Computed values

When a Ge-for-Ti substitution in anatase (TiO<sub>2</sub>) (minimum-energy configuration at every charge state) is calculated with HSE06 hybrid DFT (remark: an unsure charge correction; the supercell may bias an open shell's anisotropy; not checked against measurements), the variation in defect formation energy with Fermi level at the top of the valence band, charge state +1, isotropic volume change of +1.5% is 3 meV, the change in defect formation energy at +2% biaxial strain in the (001) plane for charge state +1, with the Fermi level at the VBM is 41 meV and the formation enthalpy change of the defect in charge state +1 with uniaxial loading along [100] to +1% strain, preferred orientation, Fermi energy at the valence-band edge is -7 meV.

We ran HISS on H_i in a-InGaZnO<sub>4</sub> (quench rate 270 K/ps) (mean over samples) (remark: a learned potential made the glass; not checked against measurements; some of its traps are shallow in r2SCAN, and may ionise in a larger cell) and found that its energy separation E<sub>C</sub> − E<sub>T</sub> for the +1/-1 transition between the lowest-energy sites of the two charge states is -0.15 eV.

We ran r2SCAN meta-GGA on an In atom (bonded to 5 O; to 6 O without the defect; 2.29 Å from the defect) at an O vacancy (charge +2; the missing O was bonded to 2 In and 2 Zn; nearest metals Zn at 1.8 Å, Zn at 2.1 Å, In at 2.3 Å, In at 2.7 Å and Ga at 3.3 Å) in amorphous 2:1:1 indium-gallium-zinc oxide (remark: such values missed their lab check, which had only other elements; a learned potential made the glass; includes a lasting rearrangement of the glass) and found that its QCC C_Q for In-115 is 198 MHz and its asymmetry parameter η of the electric field gradient tensor is 0.86.

We ran DFT-LDA on anatase TiO2 with 2 Gd for Ti and 1 O vacancy in 16 formula units (lowest arrangement found, stress-free, space group P1, the ideal anatase cell's axes a ≤ b) (remark: the same calculation in r2SCAN+rVV10 missed its lab check; the anatase cell is probably only metastable; the cell is polar, so this may be a frozen ferroelectric's response) and found that its soft-mode frequency (E ∥ a) is 253 1/cm, its soft phonon frequency for polarization along b is 48 1/cm, its frequency of the c-polarised soft phonon is 358 1/cm, its fraction of the a-axis ionic permittivity due to the soft mode is 0.19, its Δε<sub>soft</sub>/ε<sub>ion</sub> along b is 0.10 and its ratio of the soft-mode dielectric strength to the ionic permittivity along c is 0.20.

When the gas-phase reaction Al(OtBu)3 + H2O → Al(OH)(OtBu)2 + tBuOH is calculated with ωB97M-V//PBE0-D3(BJ) (remark: not checked against measurements; the saddle lies below the separated products; the reactants first form a complex; the barrier from the reactants' complex may be much higher), the one-step barrier height in enthalpy at 298 K with respect to the free reactants is -62.5 kJ mol⁻¹, the activation Gibbs energy ΔG‡ at 298 K and 1 bar for a single step, with separated reactants as the zero of energy is -17 kJ mol⁻¹, the activation Gibbs energy ΔG‡ at 500 K and 1 bar for a single step, with separated reactants as the zero of energy is 14 kJ mol⁻¹ and the activation Gibbs energy ΔG‡ at 700 K and 1 bar for a single step, with separated reactants as the zero of energy is 44 kJ mol⁻¹.

When gaseous AsI2⁻ (singlet, anion of: arsenic diiodide) is calculated with ωB97X-D3(BJ) (remark: a ground state's spin is unsure), the harmonic frequency 1 of 3 (lowest to highest) is 70 1/cm, the harmonic frequency 2 of 3 (lowest to highest) is 224 1/cm and the harmonic frequency 3 of 3 (lowest to highest) is 231 1/cm.

When a C atom (in C8H13HfO; bonded to H, 2 C and Hf; one of 4 alike) of the adsorbed product of the step O-H* + Hf(MeCp)2Me(OMe) → O-Hf(MeCp)Me(OMe)* + MeCpH on hydroxyl-covered monoclinic HfO<sub>2</sub>(-111) with OH densities of 2.3 nm⁻² (terminal) and 2.3 nm⁻² (bridging) (surface coverage 0.76 nm⁻²) is calculated with r²SCAN ΔSCF on r²SCAN+rVV10 geometries (remark: its lab check passed, but had no case like this; the product may have lower forms), the carbon 1s ionisation energy referred to the adsorbate-free surface's vacuum level after calibration against a single measured line is 289.56 eV.

We ran HSE06 hybrid DFT on a Zn substitutional complexed with a Fe interstitial in Si (charge -1, spin 3/2, about C3v symmetry, nucleus: Si with 3 Si at 2.34 to 2.37 Å, 1 Zn at 2.42 Å and 1 Fe at 2.65 Å, 2.65 Å from the atom with the most spin, mean of 3 alike) (remark: the isotropic part lacks core polarization) and found that its Si-29 contact hyperfine constant is -11.5 MHz and its silicon-29 dipolar hyperfine coupling constant (A∥ − A<sub>iso</sub>)/2 is -1.30 MHz.

When *Al(CH<sub>3</sub>)<sub>2</sub> + *RhCl(CO)<sub>2</sub> → *Al(CH<sub>3</sub>)<sub>2</sub>Cl + *Rh(CO)<sub>2</sub> on the mixed Al/Rh-terminated RhAl(110) surface is calculated with r²SCAN+rVV10//rev-vdW-DF2 (remark: the same calculation in rev-vdW-DF2 missed its lab check), the activation barrier with respect to the separately adsorbed reactants is 0.46 eV.

When the reaction O-H* + Hf(NMe2)4 → O-Hf(NMe2)3* + HNMe2 (first ligand exchange) on Si0.5Ge0.5(100), with OH on each dimer's Si and H on its Ge, on alternate sides of the row (1.22 nm² simulation cell) is calculated with ωB97M-V//r²SCAN+rVV10 (remark: r2SCAN+rVV10 missed its lab check on barriers; no saddle was found; one random arrangement of the alloy), the overall activation energy, largest rise from any state to a later one, with desorption included is 1.01 eV.

We ran LC-ωPBE-D3(BJ)/SMD//B3LYP-D4 on the aqueous cleavage of the Si-O bond of SiH-O at a corner of the cage Si4O6, whose other corners bear H (a cluster model of hydrogen silsesquioxane) by water (helped by H3PO4) (plus 3 explicit H2O, etchant conc. 1 M, proceeding associatively on a path other than the lowest found) (remark: this method missed its lab check) and found that its Gibbs free energy barrier at 25 °C (largest rise from the reactants or any preceding minimum) is 48.0 kJ mol⁻¹.

We ran HSE06-D3(BJ)//r²SCAN+rVV10 on the reaction Sn* + 4 F* + 3 Al(CH3)3(g) → Sn vacancy + SnF(CH3)3(g) + 3 AlF(CH3)2(g) at a top Sn atom (originally bonded to 6 F) on SnF4(001) (1.65 nm² cell) (remark: r2SCAN+rVV10 missed its lab check on which materials etch) and found that its overall ΔE per removed atom is -0.39 eV.